Calculations on a Zn atom (bonded to 4 O; 3.95 Å from the defect) at interstitial H (charge +1; as a hydroxyl; nearest metals Zn at 2.6 Å, In at 2.6 Å, In at 2.8 Å, Zn at 2.8 Å and Ga at 3.0 Å) in a-In–Ga–Zn–O with cation ratio In:Ga:Zn = 1:1:2 with r²SCAN (remark: such values missed their lab check; a learned potential made the glass) yield a ⁶⁷Zn NMR quadrupolar coupling parameter C_Q of -8.9 MHz and a quadrupole asymmetry parameter η of 0.46.